## SiO<sub>2</sub> (P3<sub>2</sub>21, no. 154), diffusion of interstitial H, α-quartz, q=-1
hybrid DFT (HSE06) results
migration barrier (along [0 0 1]): 0.26 eV

## SiC (F-43m, no. 216), diffusion of interstitial Mo, 3C, q=+1, unpaired electrons: 1
hybrid DFT (HSE06) results
migration barrier (in all three dimensions): 2.05 eV